Simulation summary

Crystal & Symmetry & Functional & Remark & Enthalpy of mixing ΔH$_{mix}$ from the Cm end members CdZn$_4$S$_3$Se$_2$ and CdZn$_4$Te$_3$Se$_2$ [meV atom⁻¹] \\
\hline
Cd2Zn8Te5SSe4 & Pm & DFT-r2SCAN & doubtful: it includes the strain energy of another functional's geometry & -1.229 \\